Simulation summary

Co2Ag2Cu [C2/m] by optPBE-vdW (remark: doubtful: it includes the strain energy of another functional's geometry) => ΔE_f 0.33 eV per atom
In3N2As [P3m1], S substituting for N (site 1 of 2), 1 in 8 by AM05 => D(E) averaged from about 0.4 eV below to about 0.4 eV above E_F 0.159 states/eV per atom
Ta2MoAlN2 [P4/nmm], neutral Al vacancy, 48-atom cell, from the pure elements by PET-OMat-S (machine-learned potential) => E_f -0.21 eV
spinel Mg₂GeO₄, In_Ge defect, substituted fraction x = 1/8 by HSE06 => theoretical maximum bandgap in the neighbourhood of the Fermi energy 4.949 eV, theoretical E_gap (HOMO-LUMO) 0.000 eV [experiment: Mg2GeO4 (spinel, Fd-3m): optical gap = 5.1 eV (film, spectroscopic ellipsometry)]
Ni-Au-Ag-In compound Ni₆AuAg₃In₂ [P3m1, no. 156], Auᵢ⁰ defect, 36-atom supercell, elemental reference states by PBEsol => E_f -0.64 eV
Ta-Pd-Zn compound TaPd₆Zn [P4/mmm, no. 123] by PBEsol => D(E) averaged from about 0.4 eV below to about 0.4 eV above E_F 0.488 states/eV per atom
ordered Cd₀.₈Zn₀.₂Te [I4̄, no. 82], (100) face, t_film = 20.2 Å by LDA => valence band maximum below the vacuum level 5.27 eV
Mg-Pt-Pd compound MgPt₅Pd₂ [I4/mmm, no. 139], (100) face, t_film = 9.7 Å by HSE12 (remark: doubtful: it includes the strain energy of another functional's geometry) => surface energy 1.93 J/m²
Rh2O3(II)-type Al₂O₃, substitutional vanadium on the aluminum site, x_V = 12.5% by PBEsol => net μ_spin per cell 2 Bohr magnetons, largest atomic spin magnetic moment 1.545 Bohr magnetons
OsGa2 [Fddd], (001) surface, 10.9 Å film by r2SCAN => mean nearest-neighbor separation 2.551 Å, geometric slab thickness excluding atomic radii 8.954 Å, shortest interatomic distance 2.491 Å
Rh-Co-Pt compound RhCo₄Pt₃ [C2/m, no. 12] by MACE-MPA-0 (machine-learned potential) => lowest optical phonon frequency at Γ (imaginary shown as negative) 60.93 1/cm
Ca₂SiO₄ [C2/c, no. 15], (010) face, t_film = 11.0 Å by MACE-MPA-0 (machine-learned potential) => surface energy 0.69 J/m²